Simulation summary

When Rh(acac)(CO)2 adsorbed on Rh(211) precovered with 5.6 CH3 per nm² (1.78 nm² cell, acac: acetylacetonate) is calculated with rev-vdW-DF2, the rhodium–carbon bond length in the adsorbate is 1.99 angstrom.